When gaseous FeBr2(CO) (name: dibromo(carbonyl)iron) is calculated with ωB97X-D3(BJ), the Fe–Br interatomic distance (central atom to ligand) is 2.301 Å, the distance between Fe and C is 2.155 Å, the Br–Fe–Br angle is 153 deg and the ∠Br–Fe–C is 103 deg.
When gaseous FeBr(CO) (name: bromo(carbonyl)iron) is calculated with ωB97X-D3(BJ), the distance between Fe and Br is 2.309 Å, the distance between Fe and C is 1.837 Å and the ∠Br–Fe–C is 180 deg.